First-principles data

## IrNiGeSi [Pmc21], -0.5% uniaxial strain along [010]
BLYP results
electronic DOS in a window of about ±0.2 eV centered on the Fermi energy: 0.342 states/eV per atom

## As2BaCoCu [I-4m2]
GGA-PBE results
electronic DOS in a window of about ±0.2 eV centered on the Fermi energy: 0.836 states/eV per atom
spin polarization near the Fermi level: -21.60 %
largest on-site spin moment: 0.648 μB

## TiPtSe4 [P2/m], on the lattice of NbPtSe4
GFN1-xTB (tight binding) results
electronic DOS in a window of about ±0.2 eV centered on the Fermi energy: 0.711 states/eV per atom

## cubic perovskite lanthanum cobaltate, under an applied pressure of 3 GPa
DFT-LDA results
electronic DOS in a window of about ±0.2 eV centered on the Fermi energy: 0.842 states/eV per atom
spin polarization near the Fermi level: -79.00 %
largest on-site spin moment: 1.163 μB